First-principles data

* SiP [R-3m], two-dimensional structure, 3-layer slab: HSE06+D3 ⟨dNN⟩ 2.254 Å, thickness d from the bottommost to the topmost atom 19.74 Å, average layer-to-layer distance 7.715 Å